formula & system & functional & remark & result \\
\hline
moly disulfide & two-dimensional crystal, -1% uniaxial strain along the shortest lattice vector & GFN1-xTB (tight binding) & without LO-TO splitting & top zone-centre optical mode 412 cm-1 \\
Hf1 Se4 Sn1 & two-dimensional crystal, -2% uniaxial strain along the shortest lattice vector & PBE & - & in-plane strain perpendicular to the loading direction 0.440 % \\